compound	symmetry	functional	largest screened d-shell local moment in the paramagnetic phase [μB]	largest instantaneous d-shell magnetic moment [μB]
Hf3MnO	Pm-3m, No. 221	PBEsol+DMFT	3.321	3.543